Simulation summary

formula, system, theory, remark, "lg(r_net / s⁻¹) per site, competing pathways excluded, T = 150 °C", "lg(r_net / s⁻¹) per site, competing pathways excluded, T = 250 °C", "lg(r_net / s⁻¹) per site, competing pathways excluded, T = 350 °C"
pristine Ru(0001), "reaction AlMe3 → AlMe2* + Me* (AlMe3 = trimethylaluminium) at a full inhibitor layer of bis(dimethylamino)dimethylsilane (bound by SiMe2(NMe2)2 → SiC6H17N2* + ½ H2; 1.9 per nm²), in-plane cell area 1.57 nm², pressure of the gas 10 Pa", transition-state theory on rev-vdW-DF2//r2SCAN+rVV10, "not checked against measurements; from a constrained structure, not a true saddle; the inhibitors move aside, over an unknown barrier; the product can fall back, so it assumes a further step that takes 1 s; the top may be a constrained point on the way into the layer; with estimated vibrations", -4.7, -6.5, -7.8